1. (101̄3)-oriented FeWN₂ surface (P6₃/mmc, no. 194): r²SCAN surface energy γ 2.43 J m⁻²